Simulation summary

VGa4 in Im-3m / r²SCAN / computed energy band gap: 0.00 eV